Computed values

Within DFT (r2SCAN), hexagonal Sc$_3$CoGa$_3$Ge$_2$ (P$\bar{6}$2m) is found to have a bulk elastic modulus of 107 GPa.